Computed values

formula & space group & theory & result \\
\hline
Ba5Zn6 & Cmmm, #65 & DFT (r2SCAN) & stiffness coefficient c44 8.8 GPa; stiffness coefficient c55 3.0 GPa; stiffness coefficient c66 7.1 GPa \\
Y4BiP2 & Cmcm, #63 & r2SCAN+rVV10 & stiffness coefficient c44 34.9 GPa; stiffness coefficient c55 45.6 GPa; stiffness coefficient c66 64.1 GPa \\
SrZn4 & Cmcm, #63 & DFT (r2SCAN) & stiffness coefficient c11 77.8 GPa; stiffness coefficient c12 47.7 GPa; stiffness coefficient c13 43.3 GPa; stiffness coefficient c22 75.6 GPa; stiffness coefficient c23 45.7 GPa; stiffness coefficient c33 73.1 GPa \\
Sr2EuCu2NbO8 & I4/mcm, #140 & DFT (r2SCAN) & stiffness coefficient c11 302 GPa; stiffness coefficient c12 104 GPa; stiffness coefficient c13 77.0 GPa; stiffness coefficient c33 201 GPa; stiffness coefficient c44 59.3 GPa; stiffness coefficient c66 105 GPa \\
LaBiO3 & Pnma, #62 & DFT (r2SCAN) & stiffness coefficient c11 154 GPa; stiffness coefficient c12 52.0 GPa; stiffness coefficient c13 68.0 GPa; stiffness coefficient c22 123 GPa; stiffness coefficient c23 86.1 GPa; stiffness coefficient c33 163 GPa \\
YSe3 & Cmcm & r2SCAN+rVV10 & stiffness coefficient c11 148 GPa; stiffness coefficient c12 15.8 GPa; stiffness coefficient c13 71.9 GPa; stiffness coefficient c22 66.9 GPa; stiffness coefficient c23 16.1 GPa; stiffness coefficient c33 148 GPa \\
Y2Ir2Ga & C2/c & DFT (r2SCAN) & stiffness coefficient c46 0.1 GPa \\
Cu3O3F & P-1, #2 & DFT (r2SCAN) & stiffness coefficient c44 11.2 GPa; stiffness coefficient c55 30.0 GPa; stiffness coefficient c66 43.4 GPa; stiffness coefficient c14 -2.2 GPa; stiffness coefficient c15 11.9 GPa; stiffness coefficient c16 2.2 GPa \\
TiNbO4 & C2/m, #12 & r2SCAN+U & stiffness coefficient c44 30.3 GPa; stiffness coefficient c55 47.5 GPa; stiffness coefficient c66 37.7 GPa; stiffness coefficient c15 -2.3 GPa; stiffness coefficient c25 -3.2 GPa; stiffness coefficient c35 8.9 GPa \\
CaAg3Al2 & Cmmm, #65 & DFT (r2SCAN) & stiffness coefficient c44 35.4 GPa; stiffness coefficient c55 41.5 GPa; stiffness coefficient c66 35.1 GPa \\
Zr4C2ON & P2/m, #10 & DFT (r2SCAN) & stiffness coefficient c11 434 GPa; stiffness coefficient c12 123 GPa; stiffness coefficient c13 136 GPa; stiffness coefficient c22 446 GPa; stiffness coefficient c23 135 GPa; stiffness coefficient c33 401 GPa \\
Ti3Mn3Ge2Si & P-62m, #189 & DFT (r2SCAN) & stiffness coefficient c11 225 GPa; stiffness coefficient c12 52.6 GPa; stiffness coefficient c13 83.7 GPa; stiffness coefficient c33 186 GPa; stiffness coefficient c44 102 GPa \\
MgAu2Zn2Ga2 & C2/m, #12 & DFT (r2SCAN) & stiffness coefficient c11 159 GPa; stiffness coefficient c12 110 GPa; stiffness coefficient c13 51.1 GPa; stiffness coefficient c22 161 GPa; stiffness coefficient c23 49.5 GPa; stiffness coefficient c33 104 GPa \\
Zn2CoF6 & C2/c & r2SCAN+U & stiffness coefficient c11 101 GPa; stiffness coefficient c12 66.8 GPa; stiffness coefficient c13 42.4 GPa; stiffness coefficient c22 124 GPa; stiffness coefficient c23 72.7 GPa; stiffness coefficient c33 86.0 GPa \\
GdRuO4 & C2/c, #15 & DFT (r2SCAN) & stiffness coefficient c44 78.0 GPa; stiffness coefficient c55 71.8 GPa; stiffness coefficient c66 67.2 GPa; stiffness coefficient c15 -3.0 GPa; stiffness coefficient c25 0.7 GPa; stiffness coefficient c35 -6.7 GPa \\
BaP4Te2 & Pnma, #62 & r2SCAN+rVV10 & stiffness coefficient c44 19.1 GPa; stiffness coefficient c55 11.3 GPa; stiffness coefficient c66 23.8 GPa \\
C12H12Cl2CoN2 & P-1, #2 & r2SCAN+rVV10 & stiffness coefficient c11 19.7 GPa; stiffness coefficient c12 17.3 GPa; stiffness coefficient c13 14.2 GPa; stiffness coefficient c22 29.9 GPa; stiffness coefficient c23 14.4 GPa; stiffness coefficient c33 18.0 GPa \\
Ca3Mg5Si8O24 & P1, #1 & DFT (r2SCAN) & stiffness coefficient c11 234 GPa; stiffness coefficient c12 61.5 GPa; stiffness coefficient c13 63.3 GPa; stiffness coefficient c22 219 GPa; stiffness coefficient c23 61.4 GPa; stiffness coefficient c33 215 GPa \\
CsRb3Cd2Pb2 & Pm, #6 & DFT (r2SCAN) & stiffness coefficient c44 9.8 GPa; stiffness coefficient c55 7.9 GPa; stiffness coefficient c66 6.1 GPa; stiffness coefficient c15 -2.6 GPa; stiffness coefficient c25 2.9 GPa; stiffness coefficient c35 1.2 GPa \\
Zr3Ni20B6 & Fm-3m, #225 & DFT (r2SCAN) & stiffness coefficient c11 364 GPa; stiffness coefficient c12 174 GPa; stiffness coefficient c44 88.0 GPa \\
C4H12F10N2Th2 & P21/c, #14 & r2SCAN+rVV10 & stiffness coefficient c44 35.2 GPa; stiffness coefficient c55 34.4 GPa; stiffness coefficient c66 22.6 GPa; stiffness coefficient c15 11.6 GPa; stiffness coefficient c25 4.2 GPa; stiffness coefficient c35 -22.0 GPa \\
BaZrSb2 & R-3m, #166 & r2SCAN+rVV10 & stiffness coefficient c11 87.7 GPa; stiffness coefficient c12 27.0 GPa; stiffness coefficient c13 43.0 GPa; stiffness coefficient c33 94.4 GPa; stiffness coefficient c44 46.5 GPa; stiffness coefficient c14 21.9 GPa \\
Sr3NiC4 & C2/m, #12 & DFT (r2SCAN) & stiffness coefficient c11 146 GPa; stiffness coefficient c12 14.4 GPa; stiffness coefficient c13 53.9 GPa; stiffness coefficient c22 98.2 GPa; stiffness coefficient c23 33.4 GPa; stiffness coefficient c33 87.0 GPa \\
MnAs2O7 & P21 & r2SCAN+U & stiffness coefficient c46 -26.9 GPa \\
Na3GaB4O9 & P21/m, #11 & DFT (r2SCAN) & stiffness coefficient c11 118 GPa; stiffness coefficient c12 34.8 GPa; stiffness coefficient c13 42.3 GPa; stiffness coefficient c22 131 GPa; stiffness coefficient c23 31.6 GPa; stiffness coefficient c33 114 GPa \\
SrFe(CO3)2 & P-1, #2 & r2SCAN+U & stiffness coefficient c11 181 GPa; stiffness coefficient c12 78.5 GPa; stiffness coefficient c13 67.2 GPa; stiffness coefficient c22 162 GPa; stiffness coefficient c23 65.6 GPa; stiffness coefficient c33 92.9 GPa \\
La2BiRhO6 & P21/c, #14 & DFT (r2SCAN) & stiffness coefficient c46 7.2 GPa \\
Zr(H2PO4)(PO4)·2H2O & P21, #4 & r2SCAN+rVV10 & stiffness coefficient c44 4.2 GPa; stiffness coefficient c55 10.3 GPa; stiffness coefficient c66 13.8 GPa; stiffness coefficient c15 3.7 GPa; stiffness coefficient c25 6.9 GPa; stiffness coefficient c35 1.1 GPa \\
BaMgCo2F8 & P-1, #2 & r2SCAN+U & stiffness coefficient c11 80.9 GPa; stiffness coefficient c12 45.9 GPa; stiffness coefficient c13 48.7 GPa; stiffness coefficient c22 91.7 GPa; stiffness coefficient c23 44.2 GPa; stiffness coefficient c33 91.7 GPa \\
Ti3Mn8Ga & Cm, #8 & DFT (r2SCAN) & stiffness coefficient c46 0.3 GPa \\
NiIrCu2 & C2/m, #12 & DFT (r2SCAN) & stiffness coefficient c46 19.4 GPa \\
Zr2CoRh & P21/m, #11 & DFT (r2SCAN) & stiffness coefficient c44 68.0 GPa; stiffness coefficient c55 45.9 GPa; stiffness coefficient c66 61.5 GPa; stiffness coefficient c15 -4.4 GPa; stiffness coefficient c25 0.7 GPa; stiffness coefficient c35 -8.6 GPa \\